compound & case & theory & remark & result \\
\hline
Ir(CH2CHCH2)3* → Ir(CH2CHCH2)2* + CH2CHCH2* on Si-terminated IrSi(011) (lattice parameters b < a < c) & - & r2SCAN+rVV10//rev-vdW-DF2 & this method puts whole depositions too far uphill & reaction energy (each species adsorbed separately) -2.21 eV \\
fluorinated m-ZrO2(-111) with 18.0 F/nm² & ligand transfer F* + BCl3 → Cl* + BFCl2, which hands Cl to a top Zr atom (originally bonded to 5 F and 3 O), 1.33 nm² cell & r2SCAN+rVV10 & this method missed its lab check on barriers; a higher saddle may lie on the way; includes a rearrangement after desorption; the starting site has a lower form; the surface is metastable, as it has a lower form & overall barrier (largest rise from any state to a later one, desorption included) 0.45 eV \\
low-density amorphous InGaZnO4 (5.53 g/cm³) & O atom (bonded to 1 In and 3 Zn; to 2 In and 2 Zn without the defect; 2.71 Å from the defect) at interstitial H (charge +1; as a hydroxyl; nearest metals Zn at 2.3 Å, Ga at 2.4 Å, Zn at 2.8 Å, Zn at 2.9 Å and Zn at 3.1 Å) & LAK on r2SCAN geometries & such values missed their lab check; a learned potential made the glass; the sign means little, as η is near 1 & quadrupole coupling C_Q of ¹⁷O 2.92 MHz \\
bare Rh(111) slab & Al atom (bonded to 2 Cl and C, and to 3 Rh of the surface) of intact adsorbed AlMeCl2, coverage 1.01 per nm² & PBEsol ΔSCF on r2SCAN+rVV10 geometries & its lab check passed, but had no case like this; its calibration, in a metal, may not carry over & core-level Al 2p3/2 binding energy (from the Fermi level, calibrated to one measured line) 73.29 eV \\